Simulation summary

1. LiMg (P4/mmm): r²SCAN mean atomic volume 20.3 A^3/atom
2. Ga3SbAs2 (P3m1): SevenNet-0 (machine-learned potential) ΔE_f -0.26 eV atom⁻¹
3. ordered Mg0.5Zn0.5Cl2, atomically thin sheet: r²SCAN calculated band gap 5.21 eV
4. ordered BaTi0.5Zr0.5O3 (P4/mmm): SCAN mean atomic volume 13.8 A^3/atom